Computed values

DFT (PBEsol) predicts that the (10-10) surface of La3CrAl3Ge2 [P-62m] (6.2 Å film) has a net magnetization of 0.38 μ_B/atom.
DFT (r2SCAN) predicts that the (110) surface of FePt5 [P4/mmm] (7.7 Å film) has a net magnetization of 0.73 μ_B/atom.
BEEF-vdW predicts that a sheet of NbV3Te8 [R-3m] (1 layer) has a net magnetization of 0.28 μ_B/atom.
DFT (r2SCAN) gives the (1 0 0) surface plane of Cs2CuMnCl6 [I4/mmm] (3.6 Å film) a net magnetization of 0.40 μ_B/atom.
DFT (PBEsol) gives the (0 0 1) surface plane of Pt2Pd2Ni5 [C2/m] (11.0 Å film) a net magnetization of 0.56 μ_B/atom.
WC gives the (0001) surface plane of rhombohedral EuOF (6.4 Å film) a net magnetization of 2.00 μ_B/atom.
rVV10 gives the (1 0 0) surface plane of CaMnIrGe2 [I-4m2] (4.0 Å film) a net magnetization of 0.76 μ_B/atom.
DFT (r2SCAN) predicts that the (11-20) surface plane of Ru3Rh3Co [R3m] (5.3 Å film) has a net magnetization of 0.66 μ_B/atom.